Calculated properties

Task: estimate the r2SCAN on r2SCAN+rVV10 geometries result for the reaction Hf-O + CH3OH → Hf-OCH3 + H-O of one molecule with one Hf-O bond in HfSiO$_{4}$ with an amorphous structure (3 typical bonds, averaged) (remark: barely checked against measurements; a learned potential made the glass; probably about 0.2 eV too low, to judge by coupled cluster on molecules; the search is unsure in glasses with a metal; at some sites the attacked bond doesn't fully break).
Answer: ΔE‡ (relative to the separated gas molecule and glass) 1.86 eV

Task: estimate the rev-vdW-DF2 on r2SCAN+rVV10 geometries result for the reaction Na-O + NH3 → Na-NH2 + H-O of one molecule with one Na-O bond in Na$_{2}$Si$_{2}$O$_{5}$ with an amorphous structure (for one 2.27 Å bond chosen for a low-energy transition state, attacked Na bonded to 4 O, leaving O bonded to 1 Si and 3 Na at 88°, 120° and 139° to that bond) (remark: barely checked against measurements; a learned potential made the glass; other bonds change too; probably about 0.2 eV too low, to judge by coupled cluster on molecules; the search is unsure in glasses with a metal; includes a lasting rearrangement of the glass; a higher saddle may lie on the way).
Answer: ΔE‡ (relative to the separated gas molecule and glass) 0.56 eV

Q: What does r2SCAN+rVV10 give for the reaction B-C + HBr → B-Br + H-C of one molecule with one B-C bond in amorphous SiBCN with 8 at.% H (Si$_{28}$B$_{24}$N$_{54}$C$_{8}$H$_{10}$ model) (at one 1.61 Å bond picked for a low transition state and for a low product, with the attacked B bonded to 2 N and 1 C, and the leaving C to 4 B at angles of 109°, 111° and 118° to the bond) (remark: barely checked against measurements; the glass is a bond-switching model; this glass's gap and easiest reactions may be those of defects; probably about 0.2 eV too low, to judge by coupled cluster on molecules)?
A: The ΔE‡ (relative to the separated gas molecule and glass) is 1.38 eV and the reaction barrier measured from the molecule's most stable state beside the bond is 2.14 eV.

Q: What does rev-vdW-DF2 on r2SCAN+rVV10 geometries give for the reaction Ge-Ge + H2O → Ge-OH + H-Ge of one molecule with one Ge-Ge bond in amorphous GeSe (at one 2.47 Å bond picked as typical, with the attacked Ge bonded to 2 Se and 2 Ge, and the leaving Ge to 2 Se and 2 Ge at angles of 91°, 102° and 151° to the bond) (remark: barely checked against measurements; a learned potential made the glass; probably about 0.2 eV too low, to judge by coupled cluster on molecules)?
A: The ΔE‡ (relative to the separated gas molecule and glass) is 1.89 eV and the reaction barrier measured from the molecule's most stable state beside the bond is 2.41 eV.

Task: estimate the r2SCAN on r2SCAN+rVV10 geometries result for the reaction Hf-O + NH3 → Hf-NH2 + H-O of one molecule with one Hf-O bond in HfAl$_{2}$O$_{5}$ with an amorphous structure (one bond chosen for product stability, 1.96 Å long, coordination 6 O at the attacked Hf and 2 Hf at the leaving O, angle at that O 139°) (remark: barely checked against measurements; a learned potential made the glass; other bonds change too; probably about 0.2 eV too low, to judge by coupled cluster on molecules; the search is unsure in glasses with a metal; leaves out any barrier to the bond's final parting).
Answer: ΔE‡ (relative to the separated gas molecule and glass) 2.19 eV

Q: What does RPBE//r2SCAN+rVV10 give for the ligand transfer F* + SnCl4 → Cl* + SnFCl3, which hands Cl to a top In atom (originally bonded to 3 O and 3 F) on fluorinated bixbyite In$_{2}$O$_{3}$(111), F areal density 3.4 × 10¹⁴ cm⁻² (lateral cell area of 1.78 nm²) (remark: r2SCAN+rVV10 missed its lab check on barriers; a higher saddle may lie on the way; the barrier may be largely the molecule's release from another site)?
A: The transition-state energy vs. reactants at infinite separation is 1.17 eV and the backward barrier from the adsorbed product state is 0.97 eV.

Q: What does r2SCAN+rVV10 give for the reaction Sn-O + H2O → Sn-OH + H-O of one molecule with one Sn-O bond in ZnSnO$_{3}$ with an amorphous structure (for one 2.02 Å bond chosen for a low-energy transition state, attacked Sn bonded to 5 O, leaving O bonded to 1 Zn and 2 Sn at 117° and 141° to that bond) (remark: barely checked against measurements; a learned potential made the glass; other bonds change too; probably about 0.2 eV too low, to judge by coupled cluster on molecules; the search is unsure in glasses with a metal; the energy may include a settling of the glass)?
A: The ΔE‡ (relative to the separated gas molecule and glass) is 0.29 eV.

Q: What does PBE0-D3(BJ) on r2SCAN+rVV10 geometries give for the reaction Ge-O + HCl → Ge-Cl + H-O of one molecule with one Ge-O bond in GeO$_{2}$ with an amorphous structure (at a typical Ge–O–Ge linkage of 127°, breaking bond 1.74 Å, target Ge bonded to 4 O, leaving O to 2 Ge) (remark: barely checked against measurements; a learned potential made the glass; other bonds change too; probably about 0.2 eV too low, to judge by coupled cluster on molecules; the attacked bond doesn't fully break; a higher saddle may lie on the way)?
A: The ΔE‡ (relative to the separated gas molecule and glass) is 0.77 eV and the reaction barrier measured from the molecule's most stable state beside the bond is 1.17 eV.

Q: What does PBE0-D3(BJ) on r2SCAN+rVV10 geometries give for the reaction La-O + H2O → La-OH + H-O of one molecule with one La-O bond in La$_{2}$O$_{3}$ with an amorphous structure (minimum over the sampled bonds of this type) (remark: barely checked against measurements; a learned potential made the glass; probably about 0.2 eV too low, to judge by coupled cluster on molecules; the search is unsure in glasses with a metal; the molecule may have easier ways to react; the attacked bond doesn't fully break)?
A: The ΔE‡ (relative to the separated gas molecule and glass) is -1.41 eV.